Computed values

cerous oxide (Ce2O3), (0001) thin film, around 12 angstroms thick, outermost oxygen swapped out for selenium by DFT-r2SCAN → net magnetic moment 0.40 μB/atom